Simulation summary

r2SCAN run on IrO2 (Pa-3), Ga substituting for Ir, 1 in 8 finished: ΔE_sub = -2.16 eV
PBE run on WMoO6 (Cmcm), Ta substituting for W, 1 in 4 (remark: doubtful: it includes the strain energy of another functional's geometry) finished: ΔE_sub = -0.60 eV
PET-MAD-S 1.6 (machine-learned potential) run on rock-salt SnTe (Fm-3m), Br on the Te site (BrTe), 1 in every 16 substituted finished: ΔE_sub = -0.33 eV
PBEsol run on SSeW (P-6m2), Cr on the W site (CrW) (next to 6 Se), 1 in every 12 substituted (remark: doubtful: it includes the strain energy of another functional's geometry) finished: ΔE_sub = 0.27 eV
LDA run on calcite-type AlBO3 (R-3c, #167), Zn substituting for B, 1 in 8 (remark: doubtful: it includes the strain energy of another functional's geometry) finished: ΔE_sub = 6.47 eV
r2SCAN run on Co7Si6Zr4 (Im-3m), Hf on the Zr site (HfZr), 1 in every 8 substituted finished: ΔE_sub = -0.02 eV
MACE-MPA-0+D3(BJ) (machine-learned potential) run on ordered GaSe0.75S0.25 (P3m1), Br on the S site (BrS), 1 in every 4 substituted finished: ΔE_sub = 0.23 eV
MS2 run on AlAsGa2Sb2 (P3m1), Cd on the Al site (CdAl), 1 in every 4 substituted (remark: doubtful: it includes the strain energy of another functional's geometry) finished: ΔE_sub = 1.20 eV
r2SCAN run on Cd6SSe5 (R3), Mg on the Cd site (MgCd) (site 3 of 4), 1 in every 12 substituted finished: ΔE_sub = -1.41 eV
r2SCAN run on As3Ca4In4Sb (R3m), P on the Sb site (PSb), 1 in every 4 substituted finished: ΔE_sub = -0.30 eV
PBE run on GaSb (I-4m2), Se on the Sb site (SeSb), +3% (001) epitaxial strain, dopant fraction 1/16 (remark: doubtful: it includes the strain energy of another functional's geometry) finished: ΔE_sub = -0.08 eV
PET-MAD-S 1.6 (machine-learned potential) run on AlAs3In3P (P3m1), Cd on the In site (CdIn) (site 3 of 3), 1 in every 12 substituted finished: ΔE_sub = 0.69 eV
PBEsol run on AsGaInP (P-4m2), Cd on the Ga site (CdGa), at a (001) biaxial strain of +1.5% (ordered structure's axes), site fraction 1/8 (remark: doubtful) finished: ΔE_sub = 1.03 eV
LAK run on Ge5Si (Cm), Sb on the Ge site (SbGe) (next to 2 Ge and 2 Si), +1% (001) epitaxial strain, dopant fraction 1/25 (remark: doubtful: it includes the strain energy of another functional's geometry) finished: ΔE_sub = 1.26 eV
SevenNet-l3i5 (machine-learned potential) run on O4ScTa (C2/c), La on the Sc site (LaSc), 1 in every 4 substituted finished: ΔE_sub = 0.01 eV
PET-OMat-S (machine-learned potential) run on Hf3N4 (I41/amd), Al substituting for Hf (4-fold site), 1 in 12 finished: ΔE_sub = 3.04 eV